DFT results

According to rev-vdW-DF2, COOH adsorbed on Mo(110) precovered with 1.7 (CH3)3CN per nm² (1.75 nm² cell) has a smallest bond length between O of the adsorbate and Mo of the surface of 2.16 Å, a smallest bond length between C of the adsorbate and Mo of the surface of 2.12 Å, a d_max(O-C) within the adsorbate of 1.37 Å and an adsorbate O–H bond length of 0.98 Å.